{"compound": "gas-phase reaction Ru(C2H5)Cp(CO)2 + Si(OH)3(Si(OH)3) → Ru(Si(OH)3)(C2H5)(CO)2 + Si(OH)3(cyclo[CHCHCHCHCH])", "system": "second reactant: a molecular model of an oxygen vacancy, which is an Si-Si bond; surface modeled: silica", "method": "ωB97X-V", "length of the new ruthenium–silicon bond in the first reaction product [Å]": 2.29, "Mayer bond order of the new Ru-Si bond in the first product": 1.00, "net atomic charge of Ru in the first product by Hirshfeld partitioning [e]": 0.24}